Within PET-MAD-S 1.6 (machine-learned potential), CTiV (#156) (3/3 superlattice) is found to have a mean atomic volume of 12 Å^3/atom.

CsInBiH (#156) was studied in SCAN0, where its mean atomic volume equals 33 Å^3/atom.

Au₂GeSSe₂ (#36) was studied in r²SCAN-L, where its mean atomic volume equals 27 Å^3/atom.

Within DFT-LDA, HfAu (#129) is found to have a mean atomic volume of 18 Å^3/atom.

HfAgGe (#187) was studied in DFT (PBEsol), where its mean atomic volume equals 17 Å^3/atom.

Within DFT (PBEsol), kesterite-type Cu₂HgSnS₄ is found to have a mean atomic volume of 21 Å^3/atom.

Lu3NbO7 (Cmcm) was studied in DFT (PBEsol), where its mean atomic volume equals 12 Å^3/atom.

Within r2SCAN meta-GGA, Pb₄Se₅S₃ (#8) is found to have a mean atomic volume of 29 Å^3/atom.